First-principles data

Calculations on a Sc2IrO6(0 0 1) slab (space group P42/mnm) (terminated by Sc over 2 O, from the bulk band edges) with r²SCAN yield an ionisation energy of 4.27 eV.

Calculations on an Y3VO5(OH)3(0 0 1) slab (space group P21/m) (terminated by 2 O over 3 H, from the bulk band edges) with HSE yield an ionisation energy of 4.83 eV.

With HSE, we obtain for a SrTm2S4(1 0 0) slab (space group Pnma) (terminated by Sr over S, from the bulk band edges) (remark: 4f levels left out) an ionisation energy of 5.19 eV.

With HSE, we obtain for a spinel Tm2MgSe4(1 1 1) slab (terminated by half a layer of Tm over Mg, from the bulk band edges) (remark: 4f levels left out) an ionisation energy of 5.49 eV.

With r2SCAN+U, we obtain for a Sr2CoTaO6(1 1 1) slab (space group Fm-3m) (terminated by half a layer of Co over SrO3, from the bulk band edges) an ionisation energy of 5.18 eV.

Calculations on a PtSi3P2(0 1 4) slab (space group P1) (terminated by PtSi3P2 over PtSi3P2, from the bulk band edges) with r²SCAN yield an ionisation energy of 5.33 eV.

With HSE, we obtain for an α-stannous fluoride(1 0 -1) slab (terminated by F over F, from the bulk band edges) an ionisation energy of 5.84 eV.

Calculations on a Tl2Cu2Hf3Se8(1 0 0) slab (space group C2/m) (terminated by Se over Tl, from the bulk band edges) with HSE yield an ionisation energy of 5.74 eV.

Calculations on the (100) surface of AgSnVO5 (space group C2/c) (ending in O over O and AgSnVO, from the bulk band edges) with r²SCAN yield an ionisation energy of 6.54 eV.

Calculations on an ordered GeTe0.875Se0.125(11-20) slab (space group R3m) (terminated by Ge over Ge2Te4, from the bulk band edges) with HSE yield an ionisation energy of 4.72 eV.

With r²SCAN, we obtain for the (001) surface of BaUO4 (space group Pbcm) (ending in half a plane of BaO over O, from the bulk band edges) an ionisation energy of 4.56 eV.

Calculations on a half-Heusler TiPtSn(1 0 0) slab (terminated by Pt over TiSn, from the bulk band edges) with r²SCAN yield an ionisation energy of 4.95 eV.

Calculations on a SrRu2O6(0001) slab (space group P-31m) (terminated by half a layer of Sr over 3 O, from the bulk band edges) with HSE yield an ionisation energy of 4.65 eV.

Calculations on an AgZn2AlS4(0 0 1) slab (space group I-42m) (terminated by half a layer of Zn over 2 S, from the bulk band edges) with r²SCAN yield an ionisation energy of 5.91 eV.

Calculations on a K2SnSe3(0 0 1) slab (space group P-1) (terminated by Se over K, from the bulk band edges) with r2SCAN+rVV10 yield an ionisation energy of 5.07 eV.

With HSE, we obtain for the (1 0 0) surface of α-dicalcium silicate hydrate (Ca2SiO3(OH)2) (terminated by H over O, O (out of SiO), Si (out of SiO), Ca, O, OH and O, from the bulk band edges) an ionisation energy of 7.01 eV.